DFT results

Compound; Space group; Case; Theory; Remark; Result
Rb2AgNbS4; Fddd, #70; W_Nb defect; r²SCAN+rVV10 with HSE06 band edges; -; "zero-phonon line (ZPL) for hole capture at q = 0 1.84 eV; relaxation energy E_rel (hole capture, initial charge 0) 0.32 eV; average vibrational quantum for hole capture by a center of charge 0 42 meV; HR factor S, lower limit (h⁺ capture, charge state 0) 7.6; classical hole capture barrier from the configuration coordinate diagram (initial charge 0) 1.80 eV; luminescence band maximum for radiative capture of a hole by the defect with charge 0 1.52 eV"
Sr3Ga2P4; C2/c, #15; Ga_i defect; r²SCAN with HSE06 band edges; further charges may be stable; "zero-phonon line for electron capture in charge state +3 1.24 eV; lattice reorganization energy λ (e⁻ capture, initial q = +3) 0.28 eV; ⟨ħω⟩ (e⁻ capture, initial q = +3) 26 meV; lower bound on the Huang–Rhys factor S for electron capture in charge state +3 11.0; classical electron capture barrier ΔEb (initial charge +3) 0.82 eV; luminescence band maximum for radiative capture of an electron by the defect with charge +3 0.96 eV"
Ag2VO2(AsO4); P-1; interstitial H; r²SCAN with HSE06 band edges; -; "zero-phonon line (ZPL) for hole capture at q = 0 2.09 eV; relaxation energy E_rel (hole capture, initial charge 0) 0.37 eV; average vibrational quantum for hole capture by a center of charge 0 85 meV; classical hole capture barrier from the configuration coordinate diagram (initial charge 0) 2.03 eV; luminescence band maximum for radiative capture of a hole by the defect with charge 0 1.72 eV; emission linewidth at 300 K for hole capture by the 0 charge state 0.43 eV"
cubic In2O3; -; Cl_i defect; r²SCAN with HSE06 band edges; further charges may be stable; "zero-phonon line (ZPL) for hole capture at q = -1 1.81 eV; relaxation energy E_rel (hole capture, initial charge -1) 0.70 eV; average vibrational quantum for hole capture by a center of charge -1 30 meV; HR factor S, lower limit (h⁺ capture, charge state -1) 23.0; classical hole capture barrier from the configuration coordinate diagram (initial charge -1) 0.44 eV; luminescence band maximum for radiative capture of a hole by the defect with charge -1 1.11 eV"